We ran ωB97M-V/SMD//B3LYP-D4 with no outer waters on [TiF3(OH)2]⁻(aq) (trigonal-bipyramidal geometry, singlet state) and found that its WBI_min(Ti–F) is 0.64, its maximum Ti–F Wiberg bond index is 0.69 and its Wiberg bond index (WBI) between Ti and the hydroxo ligand is 0.88.